C substituting for O near the a-SiO₂/a-InGaZnO₄ interface, 4.0 Å from interface 1 on the amorphous InGaZnO₄ side by HISS (remark: one site in one model; one charge is only metastable; includes a wider rearrangement of the stack; an unsure charge correction; the same calculation in HSE06 missed its lab check) -> trap energy E_T − E_V for the +6/+5 transition, with respect to the a-InGaZnO₄ valence band 5.61 eV
C substituting for O near the a-HfO₂/a-InGaZnO₄ interface, 6.7 Å from interface 1 on the amorphous InGaZnO₄ side by TASK (remark: one site in one model; a metastable level in HSE06; the glass itself may hold the carrier; a nearby site is lower; a lower state of another sort isn't counted; includes a wider rearrangement of the stack; the same calculation in HSE06 missed its lab check) -> trap energy E_T − E_V for the +3/+2 transition, with respect to the a-InGaZnO₄ valence band 0.64 eV
substitutional C on an O site with added F near the amorphous Al₂O₃/amorphous InGaZnO₄ interface, 6.3 Å from interface 2 on the amorphous InGaZnO₄ side by TASK (remark: one site in one model; includes a wider rearrangement of the stack; its depth differs with its charge; the same calculation in HSE06 missed its lab check) -> trap energy E_T − E_V for the +5/+3 transition, with respect to the a-InGaZnO₄ valence band 1.37 eV